{"compound": "WAs2", "space_group": "Cmc21, #36", "system": "-0.5% strain applied along the [001] axis", "method": "rSCAN", "computed band gap [eV]": 0.0}
{"compound": "C6H4BrN3", "space_group": "Fdd2, #43", "method": "DD-r2SCANH+SOC", "computed band gap [eV]": 4.9}
{"compound": "C10H8N2", "space_group": "P21/c", "system": "+3% uniaxial strain along [001]", "method": "rSCAN", "computed band gap [eV]": 3.4}
{"compound": "Cd5ZnS3Te3", "space_group": "Cm", "method": "TPSSh", "computed band gap [eV]": 1.4}
{"compound": "Mg2SiSe4", "space_group": "Fd-3m, #227", "method": "PBEsol", "remark": "doubtful: the gap is so narrow that the bands may be crossed or inverted", "computed band gap [eV]": 0.1}
{"compound": "Ba2PbZr3O9", "space_group": "C2", "method": "r2SCAN+rVV10", "computed band gap [eV]": 3.9}
{"compound": "Zn2BeCdS4", "space_group": "I-42m, #121", "method": "HLE16", "computed band gap [eV]": 3.7}
{"compound": "BiZr2Sb3", "space_group": "Fmm2, #42", "method": "HSE06", "computed band gap [eV]": 0.0}